We ran r2SCAN meta-GGA on the trigonal Pb$_3$Sn$_3$S$_2$Se$_4$(10$\bar{1}$0) surface (space group P$\bar{3}$m1) (10.9 Å film) and found that its computed smallest direct gap is 0.662 eV. We ran WC on SiN2 (space group Pa-3) and found that its volume per atom is 7.3 Å³ per atom. When an isolated sheet of rhombohedral CaS$_2$C$_2$O$_6$F$_6$ (space group R$\bar{3}$) (1 layer) is calculated with r2SCAN+D3(BJ) (remark: doubtful: two programs disagree under rVV10), the computed smallest direct gap is 7.523 eV. We ran r2SCAN+rVV10 on the $\mathrm{Ge_{N}}$ defect (site 5 of 6) in monoclinic BaN$_6$ (space group P2$_1$/m) (1 in 48) and found that its total spin moment per cell is 1 μB and its largest local spin magnetic moment μ$_{spin}$ is 0.567 μB. When tetragonal Mg$_2$La$_3$In (space group P4/mmm) is calculated with r2SCAN meta-GGA, the unit-cell edge length a is 3.968 angstrom, the unit cell dimension c is 11.98 angstrom, the calculated density is 5.108 g/cm3, the mean distance to the closest neighbouring atom is 3.423 angstrom and the shortest interatomic distance d$_{min}$ is 3.421 angstrom. When the $\mathrm{Mg_{Mo}}$ defect in rhombohedral MoAl$_5$ (space group R$\bar{3}$c) (1 in 8) is calculated with optB88-vdW, the mean density of states in a window of roughly ±0.4 eV centred on E$_F$ is 0.304 states/eV per atom. We ran GGA-PBEsol on the tetragonal MnIr$_2$Al$_3$(101) surface (space group P4/mmm) (11.2 Å film) and found that its magnetic moment is 0.34 μB/atom. When the neutral $\mathrm{V_{Fe}}$ defect (13-fold site) in trigonal Fe$_6$BSi$_2$ (space group P31m) (27-atom cell) is calculated with r2SCAN meta-GGA, the mean density of states in a window of roughly ±0.4 eV centred on E$_F$ is 0.469 states/eV per atom, the electron spin polarization in an energy window around E$_F$ is -54.91 %, the total spin moment per cell is 37.72 μB and the largest local spin magnetic moment μ$_{spin}$ is 2.512 μB. We ran MACE-MPA-0 (machine-learned potential) on the orthorhombic LaPdSn$_2$(100) surface (space group Cmcm) (6.7 Å film) and found that its surface formation energy is 0.85 J m⁻². We ran GGA-PBEsol on the neutral $\mathrm{V_{Au}}$ defect (site 1 of 5) in orthorhombic ordered Ba$_{0.5}$Ca$_{0.5}$Au$_5$ (space group Pmmm) (24-atom cell, from the pure elements) and found that its E$_f$ is 0.73 eV. When the neutral $\mathrm{Na_{i}}$ defect in monoclinic K$_2$NaInAs$_2$ (space group C2/c) (24-atom cell) is calculated with HSE06 hybrid DFT, the computed largest gap near E$_F$ is 1.071 eV and the computed energy gap between occupied and unoccupied states is 0.000 eV. We ran r2SCAN meta-GGA on the (110) surface of MnPt4Ni5 (space group P4/m) (8.4 Å film) (remark: doubtful) and found that its electron spin polarization in an energy window around E$_F$ is -44.43 %. We ran r2SCAN meta-GGA on orthorhombic ordered Zn$_{0.5}$Cd$_{0.25}$Hg$_{0.25}$As$_2$ (space group C222) and found that its formation energy is -0.10 eV atom⁻¹. When the neutral $\mathrm{V_{Ag}}$ defect (site 1 of 4) in tetragonal Ag$_3$Cu (space group P4/mmm) (32-atom cell) is calculated with vdW-DF3-opt2, the mean density of states in a window of roughly ±0.4 eV centred on E$_F$ is 0.306 states/eV per atom. When monoclinic In$_4$Ga$_2$PAs$_5$ (space group Pm) is calculated with PET-MAD-S 1.6 (machine-learned potential), the G$_H$ is 30.28 GPa, the VRH Young's modulus is 77.57 GPa, the Poisson's ratio (Hill) is 0.281 and the Vickers hardness predicted by an empirical model is 4.573 GPa. When the tetragonal ZrS(100) surface (space group P4/nmm) (16.1 Å film) is calculated with DFT-LDA (remark: doubtful: it includes the strain energy of another functional's geometry), the surface formation energy is 1.60 J m⁻². When the tetragonal V$_7$Co(100) surface (space group I4/mmm) (4.1 Å film) is calculated with HSE06 hybrid DFT (remark: doubtful: it includes the strain energy of another functional's geometry), the surface formation energy is 2.85 J m⁻². We ran HSE06 hybrid DFT on monoclinic Zn$_8$CdSe$_9$ (space group Cm) (middle pair) and found that its computed largest gap near E$_F$ is 2.196 eV, its computed energy gap between occupied and unoccupied states is 2.196 eV and its defect–defect interaction energy (negative if attractive) is -0.049 eV. We ran HSE06 hybrid DFT on the (010) surface of InGa3AlSb5 (space group Cm) (6.6 Å film) and found that its mean distance to the closest neighbouring atom is 2.672 angstrom, its vertical distance between the film's topmost and bottommost nuclei is 5.122 angstrom and its shortest interatomic distance d$_{min}$ is 2.635 angstrom. We ran HSE06 hybrid DFT on tetragonal LiMgBN$_2$ (space group I$\bar{4}$m2) and found that its formation energy is -0.97 eV atom⁻¹. We ran vdW-DF2 on the monoclinic Au$_6$Sn$_2$Bi(001) surface (space group C2/c) (3.5 Å film) (remark: doubtful) and found that its E$_{vac}$ − E$_F$ is 4.69 eV. We ran HSE06 hybrid DFT on TaNbPd12Zn2 (space group I4/mmm) and found that its computed band-gap energy is 0.00 eV. We ran MACE-MPA-0 (machine-learned potential) on the neutral $\mathrm{Hf_{Pb}}$ defect in monoclinic Tl$_2$PbHfS$_4$ (space group C2/c) (32-atom cell, from the pure elements) and found that its E$_f$ is -0.82 eV. When rhombohedral Cs$_3$K$_2$AgSb$_2$ (space group R$\bar{3}$m) is calculated with SevenNet-l3i5 (machine-learned potential), the minimum optical phonon frequency ω$_{min}$ at the Γ point (imaginary modes negative) is 15.72 1/cm. When orthorhombic ordered Sr$_3$Ga$_{4.5}$Al$_{6.5}$Zn (space group C222) (far pair) is calculated with r2SCAN+D3(BJ)-ATM, the mean density of states in a window of roughly ±0.4 eV centred on E$_F$ is 0.219 states/eV per atom and the defect–defect interaction energy (negative if attractive) is 0.076 eV. When the $\mathrm{In_{Zn}}$ defect in hexagonal YZnGe (space group P6$_3$/mmc) (25% In) is calculated with AM05, the mean density of states in a window of roughly ±0.4 eV centred on E$_F$ is 0.322 states/eV per atom. We ran r2SCAN meta-GGA on tetragonal Rb$_4$OBr$_2$ (space group I4/mmm) and found that its formation energy is -1.67 eV atom⁻¹. When the neutral $\mathrm{In_{Ga}}$ defect (site 1 of 2) in orthorhombic ordered In$_{0.25}$Ga$_{0.75}$Sb (space group Pmm2) (32-atom cell, from the pure elements) is calculated with HSE06 hybrid DFT (remark: doubtful: it includes the strain energy of another functional's geometry), the E$_f$ is 0.15 eV. When the $\mathrm{I_{S}}$ defect (6-fold site) in orthorhombic BaHfS$_3$ (space group Cmmm) (1 in 18) is calculated with HSE06 hybrid DFT, the computed largest gap near E$_F$ is 1.827 eV and the computed energy gap between occupied and unoccupied states is 0.000 eV. When a (010) film of Ir2MnTe6 (about 8 Å thick (on the ordered crystal's own axes), with Rh for the outermost Ir) is calculated with BEEF-vdW, the magnetic moment is 0.27 μB/atom. When the neutral $\mathrm{He_{i}}$ defect in trigonal BaRhO$_6$I (space group P312) (27-atom cell, from the pure elements) is calculated with AM05 (remark: doubtful: it includes the strain energy of another functional's geometry), the E$_f$ is 0.37 eV. We ran r2SCAN meta-GGA on a neutral P vacancy (site 5 of 7) in Ga7AlP7As (space group Cm) (32-atom cell) and found that its mean outward relaxation of the nearest neighbours around the defect is -0.120 angstrom and its maximum atomic displacement in the host lattice is 0.468 angstrom.